Within r2SCAN, of the electrons alone, at long wavelengths, ZnAl₃GeN₅ (space group P2₁) is found to have an optical anisotropy Δn of 0.041 and a n of 2.164.
ordered Hg₀.₅Cd₀.₅I₂ (space group I-4) was studied in DFT-LDA, where its magnetic moment equals 0.0 Bohr magnetons per atom.